DFT results

W<sub>4</sub>TaZr in F-43m was studied in r2SCAN, where its total DOS at the Fermi energy calculated with SOC equals 0.46 per eV per atom and its E<sub>coh</sub> (SOC) equals 7.29 eV per atom.
Within r2SCAN, GaZnTiHf in I-4m2 is found to have an average net Bader charge per Hf atom of 0.98 e, an average net Bader charge per Ti atom of 0.99 e, an average net Bader charge per Zn atom of -0.87 e and an average net Bader charge per Ga atom of -1.10 e.
Within r2SCAN, Bi<sub>2</sub>LaBa<sub>3</sub>O<sub>9</sub> in P-3m1 is found to have an interband ε<sub>2</sub> at 0.5 eV of 0.00, an interband ε<sub>2</sub> at 0.75 eV of 0.00, an interband ε<sub>2</sub> at 1 eV of 0.00, an interband ε<sub>2</sub> at 1.25 eV of 0.01, an interband ε<sub>2</sub> at 1.5 eV of 0.67 and an interband ε<sub>2</sub> at 2 eV of 1.4.
RuPbF<sub>7</sub> in P-1 was studied in r2SCAN+rVV10, where its m<sub>e</sub>* (13° from [001]) equals 25 m₀.
SnMn<sub>2</sub>Tl<sub>3</sub>Cl<sub>9</sub> in P-3m1 was studied in r2SCAN+U+rVV10, where its energy above hull (E<sub>hull</sub>) equals 52 meV per atom, its density ρ equals 4.67 g/cm³ and its formation energy with SOC equals -1.282 eV per atom.
Within r2SCAN, Y<sub>7</sub>S<sub>8</sub> in Fm-3m is found to have an average Bader volume per Y atom of 15.0 Å3 and an average Bader volume per S atom of 28.8 Å3.
Ta<sub>2</sub>HfSe<sub>6</sub> in C2/m was studied in r2SCAN+rVV10, where its maximum ρλ over the transport axes equals 165 ×10⁻¹⁶ Ω m².
Within r2SCAN+rVV10, HgTlBr<sub>3</sub> in P2<sub>1</sub>/m is found to have an average electron effective mass of 0.64 m₀.
Within r2SCAN, Mn2VAl in Fm-3m is found to have a reflectance dip wavelength of 580 nm and a reflectance R(λ<sub>dip</sub>) of 43 %.
Within r2SCAN, Ga<sub>2</sub>RuLa<sub>5</sub> in Pbam is found to have a 4s-projected electron count per Ga site in the occupied bands of 1.2, a mean energy of the filled gallium 4s states measured from the Fermi level of -5.63 eV, a 4p-projected electron count per Ga site in the occupied bands of 2.2 and a mean energy of the filled gallium 4p states measured from the Fermi level of -1.00 eV.
Within r2SCAN, Ga<sub>2</sub>AgSr<sub>5</sub> in I4/mcm is found to have an average Bader volume per Sr atom of 26.4 Å3, an average Bader volume per Ag atom of 60.7 Å3 and an average Bader volume per Ga atom of 44.7 Å3.
Within HSE06, C<sub>12</sub>H<sub>13</sub>NO<sub>3</sub>S in P2<sub>1</sub> is found to have a calculated bandgap energy of 4.88 eV.